First-principles data

| Compound | System | Functional | Remark | Result |
|---|---|---|---|---|
| SiO2(101) (α-cristobalite, 4.9 single silanols/nm²) | band of the C-C stretch of CH bonded to two C and Ru (mixed with the bend of CH bonded to two C and Ru; the higher in wavenumber of 2 such; 2 modes per cell) at the reacting site after the step O-H* + RuCp2 → O-Ru(C5H5)* + CpH, cell area 1.6 nm² | rev-vdW-DF2 | such values missed their lab check in r2SCAN+rVV10; the product may have lower forms | intensity-weighted band centre (harmonic) 1341 1/cm |
| (-111) facet of monoclinic HfO2 hydroxylated to 2.3 terminal and 2.3 bridging OH sites per nm² | band of the C-C stretch of CH bonded to two C and Ru (the lower in wavenumber of 2 such; one mode per cell) at the reacting site after the step O-H* + RuCp2 → O-Ru(C5H5)* + CpH, cell area 1.3 nm² | PBEsol | such values missed their lab check in r2SCAN+rVV10; the product may have lower forms | harm. freq. 1108 1/cm |